Calculated properties

We ran HSE06-D3(BJ)//r2SCAN+rVV10 on the etch step (*Ge)(*Si)GeH2 → the surface without it + GeH2(g) (GeH2 leaving; once the site has reacted with 1 H2) on Si0.5Ge0.5(100)-(2×1), with one H on each dimer atom (at the Ge that starts bonded to H at 1.53, H at 1.54, Si at 2.39 and Ge at 2.43 Å, whose 2.39 Å bond breaks, whose 2.43 Å bond breaks, 1.22 nm² cell) (remark: its k-points omit Γ, so the gap may be too wide; one random arrangement of the alloy) and found that its calculated E_g of the thin slab before reaction, surface states included is 2.15 eV, its highest occupied level of the slab relative to the vacuum level before reaction is -5.27 eV, its vacuum-aligned LUMO level of the starting slab is -3.12 eV, its calculated thin-slab band gap including surface states after the reaction step and removal of any gaseous product is 1.03 eV, its vacuum-referenced energy of the slab's highest occupied state after reaction and desorption of any volatile product is -5.34 eV and its slab LUMO energy vs. vacuum after reaction, with any gas-phase product removed is -4.31 eV. We ran HSE06-D3(BJ)//r2SCAN+rVV10 on the reaction AlMe2Cl → AlMeCl* + Me* (dissociative adsorption) on bare Si(100)-p(2×2) with asymmetric dimers (lateral cell size 1.18 nm²) (remark: its k-points omit Γ, so the gap may be too wide) and found that its calculated thin-slab E_g including surface states prior to reaction is 0.80 eV, its highest occupied level of the slab relative to the vacuum level before the reaction is -5.50 eV, its E_LUMO − E_vac of the slab before reaction is -4.70 eV and its calculated E_gap (thin slab, incl. surface states, products adsorbed) is 1.00 eV. We ran HSE06-D3(BJ)//r2SCAN+rVV10 on the etch step (*Ge)GeHCl2 + HCl(g) → *GeH + GeHCl3(g) (HCl breaking the last Ge-Ge back bond) on Ge(111), with one H on each top Ge atom (1.25 nm² cell) (remark: its k-points omit Γ, so the gap may be too wide) and found that its calculated E_g of the thin slab before reaction, surface states included is 1.82 eV, its highest occupied level of the slab relative to the vacuum level before reaction is -5.32 eV, its vacuum-aligned LUMO level of the starting slab is -3.50 eV, its calculated electronic gap of the thin slab model at the TS geometry, counting surface states is 1.63 eV, its calculated thin-slab band gap including surface states after the reaction step and removal of any gaseous product is 1.82 eV and its vacuum-referenced energy of the slab's highest occupied state after reaction and desorption of any volatile product is -4.87 eV. We ran r2SCAN+rVV10 on the etch step (*O)3Si(OSi(CH3)3) + H2O(g) → (*O)3Si(OH) + Si(CH3)3(OH)(g) (H2O replacing OSi(CH3)3) on amorphous SiO2 with 2.1 OSiMe3 and 2.1 OH per nm² (at the Si that starts bonded to O at 1.59, O at 1.61, O at 1.65 and O at 1.65 Å, whose 1.59 Å bond breaks, 1.45 nm² cell) (remark: one patch of a glass that a learned potential made; one site of one small amorphous model) and found that its calculated E_g of the thin slab before reaction, surface states included is 5.60 eV, its calculated electronic gap of the thin slab model at the TS geometry, counting surface states is 5.51 eV and its calculated thin-slab band gap including surface states after the reaction step and removal of any gaseous product is 5.59 eV. When the etch step (*N)(*O)2SiF + HF(g) + H2O(g) → (*N)(*O)SiF2 + *OH + H2O(g) (HF breaking the Si-O back bond, with H2O as the proton's relay) on Si2N2O (amorphous, surface groups per nm²: 1.7 NH2, 3.4 OH, 3.4 NH) (Si centre, starting bond lengths Si–F 1.59 Å, Si–O 1.62 Å, Si–O 1.62 Å, Si–N 1.70 Å, 1.62 Å bond cleaved, surface area per cell 1.18 nm²) is calculated with HSE06-D3(BJ)//r2SCAN+rVV10 (remark: its edge-sharing tetrahedra may be unusually reactive; one patch of a glass that a learned potential made; one site of one small amorphous model; the surface is metastable, as it has a lower form), the calculated thin-slab band gap including surface states after the reaction step and removal of any gaseous product is 5.24 eV, the vacuum-referenced energy of the slab's highest occupied state after reaction and desorption of any volatile product is -6.43 eV and the slab LUMO energy vs. vacuum after reaction, with any gas-phase product removed is -1.19 eV. We ran HSE06-D3(BJ)//r2SCAN+rVV10 on the etch step (*N)SiF3 + HCl(g) → *NH + SiClF3(g) (HCl breaking the last Si-N back bond; once the site has reacted with 2 HF) on amorphous Si3N4 with 4.3 NH2 and 4.3 NH per nm² (at the Si that starts bonded to F at 1.57, F at 1.58, F at 1.59 and N at 1.68 Å, whose 1.68 Å bond breaks, 1.16 nm² cell) (remark: its edge-sharing tetrahedra may be unusually reactive; one patch of a glass that a learned potential made; one site of one small amorphous model; the reference surface relaxed to a lower form; the surface is metastable, as it has a lower form) and found that its calculated thin-slab band gap including surface states after the reaction step and removal of any gaseous product is 4.36 eV, its vacuum-referenced energy of the slab's highest occupied state after reaction and desorption of any volatile product is -5.18 eV and its slab LUMO energy vs. vacuum after reaction, with any gas-phase product removed is -0.82 eV. We ran HSE06-D3(BJ)//r2SCAN+rVV10 on the etch step SOCl2(g) → Cl (on 1 Ga) + SOCl (on 1 As) (SOCl2 breaking its S-Cl bond) on uncovered GaAs (110) crystal face (1.35 nm² slab model) (remark: its k-points omit Γ, so the gap may be too wide) and found that its calculated E_g of the thin slab before reaction, surface states included is 2.03 eV, its highest occupied level of the slab relative to the vacuum level before reaction is -5.70 eV, its vacuum-aligned LUMO level of the starting slab is -3.67 eV, its calculated electronic gap of the thin slab model at the TS geometry, counting surface states is 2.03 eV and its calculated electronic gap of the thin slab model with surface-bound products, counting surface states is 2.00 eV.